Computed values

InP(110) (clean surface), reaction Al (adatom) + In (top layer) → Al (top layer) + In (adatom) (incorporation of an adatom), simulation cell of area 1.47 nm² by HSE06-D3(BJ)//r2SCAN+rVV10 (remark: not checked against measurements) -> incorporation energy (negative if favourable) -1.10 eV
clean silicon (001) 2×1 surface under an equibiaxial in-plane strain of −3.0%, reaction Ga (adatom) + Si (top layer) → Ga (top layer) + Si (adatom) (incorporation of an adatom), surface supercell of 2.22 nm² by r2SCAN+rVV10 (remark: not checked against measurements) -> reaction energy for incorporation (negative = exothermic) 0.17 eV
2×1 reconstruction of the clean Ge(001) surface, reaction Si (adatom) + Ge (top layer) → Si (top layer) + Ge (adatom) (incorporation of an adatom), surface supercell of 2.56 nm² by r2SCAN+rVV10 (remark: not checked against measurements) -> reaction energy for incorporation (negative = exothermic) -0.28 eV
InP(110) (clean surface), reaction Ga (adatom) + In (top layer) → Ga (top layer) + In (adatom) (incorporation of an adatom), simulation cell of area 1.47 nm² by r2SCAN+rVV10 (remark: not checked against measurements) -> incorporation energy (negative if favourable) -0.63 eV
clean (11-20) face of AlN, reaction Si (adatom) + Al (top layer) → Si (top layer) + Al (adatom) (incorporation of an adatom), surface supercell of 1.07 nm² by HSE06-D3(BJ)//r2SCAN+rVV10 (remark: not checked against measurements; includes a rearrangement of the surface) -> reaction energy for incorporation (negative = exothermic) -0.51 eV
clean Si(001)-2×1, reaction N (adatom) + Si (top layer) → N (top layer) + Si (adatom) (incorporation of an adatom), 2.36 nm² cell by HSE06-D3(BJ)//r2SCAN+rVV10 (remark: not checked against measurements; its electronic state is in doubt) -> reaction energy for incorporation (negative = exothermic) -0.34 eV
clean silicon (001) 2×1 surface under an equibiaxial in-plane strain of +3.0%, reaction Sn (adatom) + Si (top layer) → Sn (top layer) + Si (adatom) (incorporation of an adatom), surface supercell of 2.51 nm² by HSE06-D3(BJ)//r2SCAN+rVV10 (remark: not checked against measurements; includes a rearrangement of the surface) -> reaction energy for incorporation (negative = exothermic) 0.00 eV
clean Si(001)-2×1, with its top layer of Ge, reaction Te (adatom) + Ge (top layer) → Te (top layer) + Ge (adatom) (incorporation of an adatom), 2.36 nm² cell by rev-vdW-DF2//r2SCAN+rVV10 (remark: not checked against measurements; includes a rearrangement of the surface) -> incorporation energy (negative if favourable) -0.51 eV
2×1 reconstruction of the clean Si(001) surface, reaction As (adatom) + Si (top layer) → As (top layer) + Si (adatom) (incorporation of an adatom), surface supercell of 2.36 nm² by rev-vdW-DF2//r2SCAN+rVV10 (remark: not checked against measurements) -> reaction energy for incorporation (negative = exothermic) -0.35 eV
clean GaN(11-20), reaction Be (adatom) + Ga (top layer) → Be (top layer) + Ga (adatom) (incorporation of an adatom), 1.14 nm² cell by rev-vdW-DF2//r2SCAN+rVV10 (remark: not checked against measurements) -> reaction energy for incorporation (negative = exothermic) -2.02 eV
clean GaAs(110), reaction Al (adatom) + Ga (top layer) → Al (top layer) + Ga (adatom) (incorporation of an adatom), 1.35 nm² cell by r2SCAN+rVV10 (remark: not checked against measurements; includes a rearrangement of the surface) -> reaction energy for incorporation (negative = exothermic) -0.57 eV
clean (110) face of AlAs, reaction P (adatom) + As (top layer) → P (top layer) + As (adatom) (incorporation of an adatom), surface supercell of 1.36 nm² by rev-vdW-DF2//r2SCAN+rVV10 (remark: not checked against measurements) -> reaction energy for incorporation (negative = exothermic) -0.23 eV
clean (11-20) face of GaN, reaction Si (adatom) + Ga (top layer) → Si (top layer) + Ga (adatom) (incorporation of an adatom), surface supercell of 1.14 nm² by ωB97M-V//r2SCAN+rVV10 (remark: not checked against measurements) -> reaction energy for incorporation (negative = exothermic) -2.27 eV
clean silicon (001) 2×1 surface under an equibiaxial in-plane strain of +3.0%, reaction P (adatom) + Si (top layer) → P (top layer) + Si (adatom) (incorporation of an adatom), surface supercell of 2.51 nm² by rev-vdW-DF2//r2SCAN+rVV10 (remark: not checked against measurements; a bare dimer is flat rather than buckled in some state; its electronic state is in doubt; on this stretched face a flat dimer may be lower) -> reaction energy for incorporation (negative = exothermic) -0.20 eV
clean Si(001)-2×1, strained by −3.0% in its plane, reaction C (adatom) + Si (top layer) → C (top layer) + Si (adatom) (incorporation of an adatom), 2.22 nm² cell by r2SCAN+rVV10 (remark: not checked against measurements) -> reaction energy for incorporation (negative = exothermic) -0.74 eV
clean Ge(001)-2×1, reaction Pb (adatom) + Ge (top layer) → Pb (top layer) + Ge (adatom) (incorporation of an adatom), 2.56 nm² cell by rev-vdW-DF2//r2SCAN+rVV10 (remark: not checked against measurements) -> reaction energy for incorporation (negative = exothermic) 0.19 eV
clean Si(001)-(2×1) surface with As as the topmost atomic layer, reaction In (adatom) + As (top layer) → In (top layer) + As (adatom) (incorporation of an adatom), surface supercell of 2.36 nm² by rev-vdW-DF2//r2SCAN+rVV10 (remark: not checked against measurements) -> reaction energy for incorporation (negative = exothermic) 0.64 eV
2×1 reconstruction of the clean Ge(001) surface, reaction C (adatom) + Ge (top layer) → C (top layer) + Ge (adatom) (incorporation of an adatom), surface supercell of 2.56 nm² by RPBE//r2SCAN+rVV10 (remark: not checked against measurements; includes a rearrangement of the surface) -> reaction energy for incorporation (negative = exothermic) -0.98 eV
clean silicon (001) 2×1 surface under an equibiaxial in-plane strain of +3.0%, reaction In (adatom) + Si (top layer) → In (top layer) + Si (adatom) (incorporation of an adatom), surface supercell of 2.51 nm² by RPBE//r2SCAN+rVV10 (remark: not checked against measurements; a bare dimer is flat rather than buckled in some state; its electronic state is in doubt; on this stretched face a flat dimer may be lower) -> reaction energy for incorporation (negative = exothermic) 0.66 eV
clean Si(001)-2×1, strained by +3.0% in its plane, reaction Al (adatom) + Si (top layer) → Al (top layer) + Si (adatom) (incorporation of an adatom), 2.51 nm² cell by RPBE//r2SCAN+rVV10 (remark: not checked against measurements; a bare dimer is flat rather than buckled in some state; includes a rearrangement of the surface; on this stretched face a flat dimer may be lower) -> reaction energy for incorporation (negative = exothermic) -0.03 eV
clean Si(001)-(2×1) surface with As as the topmost atomic layer, reaction P (adatom) + As (top layer) → P (top layer) + As (adatom) (incorporation of an adatom), surface supercell of 2.36 nm² by RPBE//r2SCAN+rVV10 (remark: not checked against measurements) -> reaction energy for incorporation (negative = exothermic) -0.27 eV
clean Si(001)-(2×1) surface with Ge as the topmost atomic layer, reaction In (adatom) + Ge (top layer) → In (top layer) + Ge (adatom) (incorporation of an adatom), surface supercell of 2.36 nm² by HSE06-D3(BJ)//r2SCAN+rVV10 (remark: not checked against measurements; its electronic state is in doubt) -> reaction energy for incorporation (negative = exothermic) 0.80 eV
clean Si(001)-(2×1) surface with Ge as the topmost atomic layer, reaction Sb (adatom) + Ge (top layer) → Sb (top layer) + Ge (adatom) (incorporation of an adatom), surface supercell of 2.36 nm² by rev-vdW-DF2//r2SCAN+rVV10 (remark: not checked against measurements) -> reaction energy for incorporation (negative = exothermic) -0.39 eV